Computed values

## LuCu₄In in F4̄3m, No. 216, biaxially strained by +3.6% in the (001) plane, cell otherwise fixed
DFT (PBEsol) results
density of states N(E) averaged over approximately EF ± 0.2 eV: 0.128 states/eV per atom
strain energy per atom: 30.29 meV atom⁻¹
mean in-plane stress σ∥ (positive = tensile): 8.358 GPa

## Co₂NbSi₂ in I4/mmm, No. 139
HISS+SOC results
calculated electronic band gap: 0.00 eV